crystal  space group  case  theory  result
MgLiBi  F-43m  -  PBE+D3(BJ)  density of states within about 0.2 eV of the Fermi level 0.253 states/eV per atom; mean Fermi velocity 6.632 10⁵ m/s
HfSTe  P3m1, no. 156  two-dimensional crystal, 4 layers thick  PBE+D3(BJ)  density of states within about 0.2 eV of the Fermi level 0.219 states/eV per atom